Calculations on N on Si's site with added H near the interface of nitrided SiO2 on Si(001) (2.6 Å from interface 1 on the Si side) with hybrid DFT (HSE06) (remark: one site in one model; shallow levels aren't counted; the passivant doesn't stay bonded at the defect; includes a wider rearrangement of the stack) yield an equilibrium charge state at EF = E_VBM of Si of 1 e and a thermodynamically stable charge state for EF at the Si CBM of -1 e.